Calculated properties

We ran a mean-field microkinetic model on optB88-vdW//rev-vdW-DF2 (worse than guessing on published processes) on thermal ALD of Rh on Rh(211) using Rh(EtCp)(COD) followed by O$_{3}$ (doses: 10 Pa for 2 s then 100 Pa for 10 s, with 5 s purges, cod: 1,5-cyclooctadiene) (remark: this model missed its lab check; depends on steps whose barriers are unknown; every site acts as a step edge in the model; the precursor already loosens a ligand as it lands; the model has no sink for the precursor's carbon, so any that stays limits growth; crowding rests on a rough rule; saturation is unsure, as dense layers rebuild the surface; self-limited growth; the cycles swing, perhaps falsely, and their mean is taken) and found that its net Rh growth per cycle (200 °C) is 0.26 atoms/nm².